Simulation summary

[HSE06//r2SCAN+rVV10] H-capped Ge(110) (H:Ge = 1:1 in the top layer) carrying 17.7 adsorbed O per nm², reaction H2O(g) → O(surface) + H2(g), 1.36 nm² cell (remark: r2SCAN+rVV10 missed its lab check on metals; a rebuilt layer, which a real surface needn't reach): mean energy change of the reaction on going from zero to this coverage = 0.06 eV
[RPBE//r2SCAN+rVV10] Si(100) 2×1 with both atoms of every dimer bearing one Br, and F in place of 6.8 Br per nm², reaction Br(surface) + 1/2 F2(g) → F(surface) + 1/2 Br2(g), 1.18 nm² cell (remark: r2SCAN+rVV10 missed its lab check on metals): mean energy change of the reaction on going from zero to this coverage = -2.47 eV
[r2SCAN+rVV10] gold (111) surface, bare before adsorption, with 1.1 × 10¹⁴ F atoms/cm² adsorbed, reaction 1/2 F2(g) → F(surface), 0.87 nm² cell (remark: this method missed its lab check): mean energy change of the reaction on going from zero to this coverage = -2.04 eV
[rev-vdW-DF2//r2SCAN+rVV10] Ir(111)-O(2×2) at θ_O = 1/4 ML in fcc sites, after 15.7 nm⁻² of F adsorb, reaction F(g) → F(surface), 1.02 nm² cell (remark: r2SCAN+rVV10 missed its lab check; a rebuilt layer, which a real surface needn't reach): mean energy change of the reaction on going from zero to this coverage = -3.19 eV
[RPBE//r2SCAN+rVV10] silver (111) surface, bare before adsorption, with 20.8 × 10¹⁴ F atoms/cm² adsorbed, reaction HF(g) → F(surface) + 1/2 H2(g), 0.86 nm² cell (remark: r2SCAN+rVV10 missed its lab check; a rebuilt layer, which a real surface needn't reach): mean energy change of the reaction on going from zero to this coverage = 0.81 eV
[rev-vdW-DF2//r2SCAN+rVV10] rhodium (111) surface, bare before adsorption, with 16.1 × 10¹⁴ N atoms/cm² adsorbed, reaction 1/2 N2(g) → N(surface), 0.75 nm² cell (remark: r2SCAN+rVV10 missed its lab check; a rebuilt layer, which a real surface needn't reach; r2SCAN+rVV10's magnetism here may be an artefact): mean energy change of the reaction on going from zero to this coverage = 0.44 eV, ΔE_r averaged over the coverage interval starting at 12.1 nm⁻² and ending at this coverage = 0.77 eV
[rev-vdW-DF2//r2SCAN+rVV10] restructured amorphous Al2O3 bearing OH groups, of which 3.6 per nm² have been replaced with chlorine, reaction OH(surface) + 1/2 Cl2(g) → Cl(surface) + 1/2 O2(g) + 1/2 H2(g), 1.11 nm² cell (remark: not checked against measurements; a rebuilt layer, which a real surface needn't reach; one patch of a glass that a learned potential made): mean energy change of the reaction on going from zero to this coverage = 1.48 eV
[rev-vdW-DF2//r2SCAN+rVV10] hexagonal 4H-SiC(11-20), initially bare, with F adsorbed at 3.7 per nm², reaction HF(g) → F(surface) + 1/2 H2(g), 1.07 nm² cell (remark: r2SCAN+rVV10 missed its lab check on metals): mean energy change of the reaction on going from zero to this coverage = -1.68 eV
[HSE06//r2SCAN+rVV10] reconstruction of the clean β-phase Si3N4 (0001) face, decorated with 18.7 hydrogen adatoms per nm², reaction H(g) → H(surface), 1.50 nm² cell (remark: not checked against measurements; a rebuilt layer, which a real surface needn't reach; its edge-sharing tetrahedra may be unusually reactive): mean energy change of the reaction on going from zero to this coverage = -3.01 eV
[HSE06//r2SCAN+rVV10] bare m-ZrO2(001) in a rearranged geometry after 1:2 exchange of oxygen for bromine at 2.8 O sites/nm², reaction O(surface) + 2 HBr(g) → 2 Br(surface) + H2O(g), 1.07 nm² cell (remark: not checked against measurements; a rebuilt layer, which a real surface needn't reach): mean energy change of the reaction on going from zero to this coverage = -1.56 eV, ΔE_r averaged over the coverage interval starting at 0.9 nm⁻² and ending at this coverage = -1.03 eV